Simulation summary

We ran r2SCAN on Hf3Cu4Si2 in P-62m and found that its percentage lattice strain Δa/a at 1% volume dilatation is 0.36 and its percent change in lattice parameter c per 1% change in volume is 0.28.
When monoclinic Hf3O3N2 in Cm is calculated with r2SCAN, the C44 is 105 GPa, the C55 is 89.1 GPa, the C66 is 39.7 GPa, the C15 is 4.6 GPa, the C25 is -1.6 GPa and the C35 is -6.7 GPa.
When monoclinic K2B2S7 in C2/c (at 600 K) is calculated with r2SCAN, the cubic anharmonic force as a percentage of the harmonic force at classical thermal displacements is 23, the percentage contribution of four-phonon processes to the scattering of heat-carrying phonons is 22 and the coherence contribution to lattice thermal conductivity in percent is 37.
When ErNiGa in Pnma is calculated with r2SCAN, the median phonon energy weighted by contribution to the resistivity at 77 K is 9.4 meV.
When LaBiRu2O7 in Imma is calculated with HSE06, the electronic contribution to the dielectric constant is 7.88, the refr. index is 2.81, the linear birefringence is 0.218, the reflectance R (hν < E_g) is 0.225 and the optical polarizability is 23.4 Å³ per formula unit.
We ran r2SCAN on tetragonal Pd2ThSi2 in I4/mmm (remark: without LO-TO splitting) and found that its ω_max(Γ) is 411 cm^-1.
When zinc-blende CdSe in F-43m is calculated with r2SCAN+rVV10, the gravimetric heat capacity at constant volume (298 K) is 0.251 J/g·K.
When rhombohedral AlZnAsS in R3m is calculated with r2SCAN, the one-dimensional rms displacement of Zn atoms at 0 K is 0.048 Å, the one-dimensional rms displacement of Al atoms at 0 K is 0.051 Å, the one-dimensional rms displacement of As atoms at 0 K is 0.041 Å and the one-dimensional rms displacement of S atoms at 0 K is 0.050 Å.